DFT results

compound & symmetry & case & theory & result \\
\hline
HfZrTi$_2$O$_8$ & C222 & -1% uniaxial strain along [010] & DFT (PBEsol) & calculated direct band gap 2.199 eV \\
Rb2CsScF6 & I4/m & +2.4% biaxial strain in the (110) plane, other dimensions held & DFT (r2SCAN) & avg. NN distance r$_{NN}$ 2.301 angstrom; minimum first-shell distance around Rb 2.928 angstrom; distance from rubidium to the furthest atom in its first coordination sphere 2.928 angstrom \\